DFT results

Within PBEsol, LaCu<sub>2</sub>Ni<sub>3</sub> (P6/mmm, #191) is found to have a formation energy per atom of -0.24 eV per atom. When it is measured, the formation enthalpy is -128.3 kJ/mol (298 K).
Within PET-OMAD-S+D3(BJ) (machine-learned potential), beta-HgS (under biaxial strain of +1% in the (001) plane) is found to have an energy difference ΔE with respect to the unstrained lattice of 0.431 meV/atom and an average in-plane stress (tensile positive) of 0.273 GPa.
Within LDA, Cu3Au-type MnNi<sub>3</sub> (+2% strain applied along the [001] axis) is found to have a magnetization M of 0.97 μB per atom. Experimentally, unstrained MnNi3 (Cu3Au type, Pm-3m) has a saturation moment per atom of 1.1 μB (0 K, ordered).
RuPdAlGa (Pmmm) (on the lattice of RuPdZnGa) was studied in TPSS, where its N(E) within ~0.2 eV of E<sub>F</sub> equals 0.295 states/eV per atom and its Fermi-surface average of v<sub>F</sub> equals 5.481 10⁵ m/s.
TiGeO<sub>4</sub> (I-4m2, #119) was studied in r²SCAN (remark: doubtful), where its electron effective mass equals 1.11 m0.
Within HISS+SOC, BeIn2SnAs2P2 (C2) (at 2 GPa) is found to have a calculated bandgap of 1.73 eV.
Within HSE06, Au2AgZn (Cmmm) is found to have a N(E) within ~0.2 eV of E<sub>F</sub> of 0.203 states/eV per atom and a Fermi-surface average of v<sub>F</sub> of 12.61 10⁵ m/s.
Within PBEsol, SrCa2LaRu (P4/mmm) is found to have a bulk modulus K of 33 GPa.
In<sub>3</sub>Ga<sub>2</sub>Al<sub>2</sub>Sb<sub>7</sub> (R3m, #160) was studied in r²SCAN, where its formation energy per atom equals -0.22 eV per atom.
Within r²SCAN, Pb2Sn2SeS2Te (Pmmm) is found to have an average distance from S to its 6 nearest neighbors of 3.049 angstrom.
potassium rubidium palladium hydride (KRb3Pd2H4) (Amm2, #38) was studied in HSE06 (remark: without LO-TO splitting), where its maximum zone-center phonon frequency (no LO-TO splitting) equals 1645 cm⁻¹.
VMoN (Imma, #74) was studied in r²SCAN, where its N(E) within ~0.2 eV of E<sub>F</sub> equals 0.457 states/eV per atom, its isotropically averaged Drude plasma energy equals 3.374 eV and its direction-averaged ρλ equals 16.57 10⁻¹⁶ Ω m².
Within HSE06, TiTa<sub>4</sub> (R-3m, #166) is found to have a bulk modulus K of 184 GPa.
Within SevenNet-l3i5 (machine-learned potential), SrTa<sub>2</sub>S<sub>5</sub>O (Cm, #8) (+2% strain applied along the [001] axis) is found to have a cell volume per atom of 23.0 Å3/atom.
Within LDA, Pb<sub>5</sub>HgTe<sub>6</sub> (C2/m, #12) is found to have a cell volume per atom of 31.8 Å3/atom.
ZrAuAl (P6<sub>3</sub>/mmc, #194) was studied in HSEsol, where its single-crystal elastic constant C33 equals 177.2 GPa, its single-crystal elastic constant C44 equals 91.59 GPa, its ν<sub>H</sub> equals 0.262, its polycrystalline longitudinal elastic wave velocity v<sub>l</sub> equals 5.122 km s⁻¹, its transverse wave speed c<sub>T</sub> in a polycrystalline solid equals 2.908 km s⁻¹ and its Debye temperature from elastic constants equals 367.4 K.
Within EAM (force field), Cu<sub>2</sub>Au<sub>2</sub>Ag (C2/c, #15) is found to have a lowest Γ-point phonon frequency excluding acoustic modes (imaginary reported as negative) of 45.90 cm⁻¹.
Ni<sub>2</sub>PtMn (P4/mmm, #123) (lattice parameters set to Ni<sub>2</sub>PtPd values) was studied in SOGGA, where its N(E) within ~0.2 eV of E<sub>F</sub> equals 1.118 states/eV per atom, its Fermi-surface average of v<sub>F</sub> equals 2.600 10⁵ m/s, its spin polarization near the Fermi level equals 13.11 % and its largest atomic spin magnetic moment equals 3.413 μB.
TaRuPt<sub>4</sub> (F-43m, #216) (lattice parameters set to TaRuNi<sub>4</sub> values) was studied in HSE06 (remark: without LO-TO splitting), where its maximum zone-center phonon frequency (no LO-TO splitting) equals 517 cm⁻¹.
Within WC, ScInS2 (R-3m) is found to have a G<sub>H</sub> of 33.21 GPa, an isotropic Young's modulus in the Voigt–Reuss–Hill (VRH) scheme of 83.60 GPa, a single-crystal elastic constant C11 of 103.8 GPa, a single-crystal elastic constant C12 of 29.00 GPa and a single-crystal elastic constant C13 of 34.65 GPa.
Within HSE06, Cs<sub>2</sub>MoOBr<sub>5</sub> (I4mm, #107) (+3% biaxial strain parallel to (001), zero out-of-plane strain) is found to have a calculated bandgap of 2.60 eV.
Al5Sb3Se3 (Pmm2) was studied in PET-MAD-S 1.6 (machine-learned potential), where its bulk modulus K equals 36 GPa.
LiTiNO (Pmmn, #59) was studied in TPSSh, where its calculated lowest direct band-gap energy E<sub>dir</sub> equals 1.896 eV.
SrAg<sub>2</sub>Zn (R3m, #160) was studied in rMS-RPBEl, where its formation energy per atom equals -0.20 eV per atom.